Computed values

Li2TaNbS6 (R3), -1% biaxial strain in the (0001) plane by RPBE => theoretical band gap 0.9 eV
InGaS₂, atomically thin sheet by HSE06@PBE => theoretical band gap 2.9 eV